monoclinic CaNa4O18P6 [C2/c, monoclinic]; r2SCAN meta-GGA; electric field gradient (EFG) V_zz at calcium nuclei -1.14 ×10²¹ V/m²; η_Q(Ca) 0.97; absolute value of the nuclear quadrupole coupling constant of calcium 1.13 MHz; highest pure quadrupole resonance frequency of calcium 0.217 MHz
monoclinic CoGe2Sc2 [C2/m, monoclinic]; r2SCAN meta-GGA; electric field gradient (EFG) V_zz at cobalt nuclei 5.01 ×10²¹ V/m²; η_Q(Co) 0.81; absolute value of the nuclear quadrupole coupling constant of cobalt 50.9 MHz; highest pure quadrupole resonance frequency of cobalt 10.2 MHz
zinc metasilicate ilmenite; r2SCAN meta-GGA; electric field gradient (EFG) V_zz at zinc nuclei 3.41 ×10²¹ V/m²; η_Q(Zn) 0.00; absolute value of the nuclear quadrupole coupling constant of zinc 10.0 MHz; highest pure quadrupole resonance frequency of zinc 3.01 MHz; electric field gradient (EFG) V_zz at silicon nuclei 0.49 ×10²¹ V/m²; η_Q(Si) 0.00
monoclinic ClMoO4Tm [C2/m, monoclinic]; r2SCAN meta-GGA; electric field gradient (EFG) V_zz at molybdenum nuclei 7.71 ×10²¹ V/m²; η_Q(Mo) 0.09; absolute value of the nuclear quadrupole coupling constant of molybdenum 4.10 MHz; highest pure quadrupole resonance frequency of molybdenum 1.23 MHz; electric field gradient (EFG) V_zz at chlorine nuclei 4.25 ×10²¹ V/m²; η_Q(Cl) 0.46
trigonal MgO6PdTe [P-31c, trigonal]; r2SCAN meta-GGA; electric field gradient (EFG) V_zz at oxygen nuclei -14.5 ×10²¹ V/m²; η_Q(O) 0.38; absolute value of the nuclear quadrupole coupling constant of oxygen 8.99 MHz; highest pure quadrupole resonance frequency of oxygen 2.62 MHz
monoclinic Al2Si4Sr3 [C2/m, monoclinic]; r2SCAN meta-GGA; electric field gradient (EFG) V_zz at aluminum nuclei 0.56 ×10²¹ V/m²; η_Q(Al) 0.17; absolute value of the nuclear quadrupole coupling constant of aluminum 1.98 MHz; highest pure quadrupole resonance frequency of aluminum 0.591 MHz
monoclinic CsRbS2SiTe [C2/m, monoclinic]; r2SCAN+rVV10; electric field gradient (EFG) V_zz at cesium nuclei 2.56 ×10²¹ V/m²; η_Q(Cs) 0.17; absolute value of the nuclear quadrupole coupling constant of cesium 0.212 MHz; highest pure quadrupole resonance frequency of cesium 0.045 MHz; electric field gradient (EFG) V_zz at rubidium nuclei 3.90 ×10²¹ V/m²; η_Q(Rb) 0.67
orthorhombic NiO4PbZn [Imma, orthorhombic]; r2SCAN+U; electric field gradient (EFG) V_zz at nickel nuclei 0.24 ×10²¹ V/m²; η_Q(Ni) 0.95; absolute value of the nuclear quadrupole coupling constant of nickel 0.956 MHz; highest pure quadrupole resonance frequency of nickel 0.544 MHz
hexagonal NiPrZn [P-62m, hexagonal]; r2SCAN meta-GGA; electric field gradient (EFG) V_zz at zinc nuclei 2.09 ×10²¹ V/m²; η_Q(Zn) 0.58; absolute value of the nuclear quadrupole coupling constant of zinc 6.16 MHz; highest pure quadrupole resonance frequency of zinc 1.75 MHz
hexagonal scandium monoselenide [P-6m2, hexagonal]; r2SCAN meta-GGA; electric field gradient (EFG) V_zz at scandium nuclei -1.02 ×10²¹ V/m²; η_Q(Sc) 0.00; absolute value of the nuclear quadrupole coupling constant of scandium 5.43 MHz; highest pure quadrupole resonance frequency of scandium 1.16 MHz; electric field gradient (EFG) V_zz at selenium nuclei 2.55 ×10²¹ V/m²; η_Q(Se) 0.00
orthorhombic Bi2InO5 [Pnma, orthorhombic]; r2SCAN meta-GGA; electric field gradient (EFG) V_zz at indium nuclei 4.71 ×10²¹ V/m²; η_Q(In) 0.68; absolute value of the nuclear quadrupole coupling constant of indium 87.9 MHz; highest pure quadrupole resonance frequency of indium 14.1 MHz
tetragonal Pd9Ta2Zr [I4/mmm, tetragonal]; r2SCAN meta-GGA; electric field gradient (EFG) V_zz at zirconium nuclei -4.41 ×10²¹ V/m²; η_Q(Zr) 0.00; absolute value of the nuclear quadrupole coupling constant of zirconium 18.8 MHz; highest pure quadrupole resonance frequency of zirconium 5.63 MHz; electric field gradient (EFG) V_zz at tantalum nuclei -9.02 ×10²¹ V/m²; η_Q(Ta) 0.00
tetragonal BiLiMo2O8 [I-4, tetragonal]; r2SCAN meta-GGA; electric field gradient (EFG) V_zz at lithium nuclei -0.029 ×10²¹ V/m²; η_Q(Li) 0.00; absolute value of the nuclear quadrupole coupling constant of lithium 0.028 MHz; highest pure quadrupole resonance frequency of lithium 0.014 MHz; electric field gradient (EFG) V_zz at bismuth nuclei -1.95 ×10²¹ V/m²; η_Q(Bi) 0.00
monoclinic Ir3MgNb2Sb3 [Cc, monoclinic]; r2SCAN meta-GGA; electric field gradient (EFG) V_zz at magnesium nuclei -0.33 ×10²¹ V/m²; η_Q(Mg) 0.54; absolute value of the nuclear quadrupole coupling constant of magnesium 1.61 MHz; highest pure quadrupole resonance frequency of magnesium 0.458 MHz
CsMn2GeI8 [C2/m]; r2SCAN+U+rVV10; electric field gradient (EFG) V_zz at cesium nuclei -5.56 ×10²¹ V/m²; η_Q(Cs) 0.72; absolute value of the nuclear quadrupole coupling constant of cesium 0.461 MHz; highest pure quadrupole resonance frequency of cesium 0.093 MHz; electric field gradient (EFG) V_zz at manganese nuclei -2.99 ×10²¹ V/m²; η_Q(Mn) 0.56
Tl4TeBrF [P21/m]; r2SCAN+rVV10; electric field gradient (EFG) V_zz at tellurium nuclei 4.53 ×10²¹ V/m²; η_Q(Te) 0.15; electric field gradient (EFG) V_zz at bromine nuclei -2.91 ×10²¹ V/m²; η_Q(Br) 0.78; absolute value of the nuclear quadrupole coupling constant of bromine 21.7 MHz; highest pure quadrupole resonance frequency of bromine 11.9 MHz